Computed values

PBE gives rhombohedral CdMnTe2 (11-20) in R3m, No. 160 (6.9 Å thick layer) (remark: not the ground state) a net magnetic moment μ of 1.25 μB per atom. WC predicts that a sheet of V2Cl2FBr3 has a net magnetic moment μ of 0.50 μB per atom. PBEsol predicts that cubic CoCu2 in Fm-3m, No. 225 has a net magnetic moment μ of 0.55 μB per atom. PBE predicts that tetragonal Fe4Co3Pt in P4/mmm, No. 123 has a net magnetic moment μ of 2.14 μB per atom. PBE gives Heusler Ni2MnSn (110) (8.6 Å thick layer) a net magnetic moment μ of 1.08 μB per atom. PBE gives L12 TiCo3 a net magnetic moment μ of 0.61 μB per atom. PBEsol gives rhombohedral RbGdSe2 in R-3m, No. 166 a net magnetic moment μ of 1.75 μB per atom. PBEsol predicts that rutile vanadium(IV) oxide has a net magnetic moment μ of 0.33 μB per atom.